Compound  Symmetry  lab value  Functional  Remark  net magnetization [μB per atom]
CsLuI3  P63/mmc  -  HSE06  -  0.00
cadmium metaborate  C2, no. 5  -  HSE06  -  0.00
thallium hafnium chloride  Fm-3m, no. 225  -  r2SCAN  -  0.00
LiMn2Ti3O8  R3m, no. 160  -  r2SCAN  -  0.00
orthorhombic terbium chromite  -  -  r2SCAN+U  4f moments left out  0.00
Li3Mo6S8  R3, no. 146  -  r2SCAN  the magnetic order is undecided  0.06
LiRhTl2  Fm-3m, no. 225  -  PBEsol  -  0.00
Ba2ZnI4F2  P-4m2, no. 115  -  r2SCAN  -  0.00
Ac2NiMnO6  I4/mmm  -  r2SCAN+U  -  0.00
CoB2O3F2  Cmc21  -  r2SCAN+U+rVV10  -  0.00
TlHg3O2F3  Cm, no. 8  -  PBE  -  0.00
LaNi3P2  P6/mmm, no. 191  -  r2SCAN  -  0.00
Th3NbIn2Sn3  P63/mcm, no. 193  -  r2SCAN  -  0.00
HgPdS2  P21/c, no. 14  -  r2SCAN+rVV10  -  0.00
CrNbO2  P-6m2, no. 187  -  r2SCAN  -  0.00
Lu2HgF8  C2/m  -  PBEsol  -  0.00
TlCr2F7  Imma, no. 74  -  r2SCAN+U  -  0.00
HfIrPt2  Cmcm, no. 63  -  r2SCAN  -  0.00
Sr2CrReO6  I4/m  saturation moment per atom = 0.086 μB (double perovskite, 4.2 K, at 5 T, 76.7% B-site order)  r2SCAN+U  -  0.10
Ca2CuO3  Immm  -  PBE  -  0.00
SrPtF6  R-3m, no. 166  -  r2SCAN  -  0.00
SrMn3O4  Pmn21, no. 31  -  r2SCAN+U  -  0.62
Ra3Ho4O9  R32, no. 155  -  r2SCAN  4f moments left out  0.00
Ag2SnTe3  Cc, no. 9  -  r2SCAN+rVV10  -  0.00